Computed values

At the r²SCAN level, HfIr3 on Si(001) shows an interface energy of 0.26 J/m².